{"formula": "Ba2Y2O5", "sg": "P4/mmm", "xc": "r2SCAN", "volume [Å³ per atom]": 18}
{"formula": "TlLa4Cl5", "sg": "C2/m", "xc": "r²SCAN+rVV10", "volume [Å³ per atom]": 31}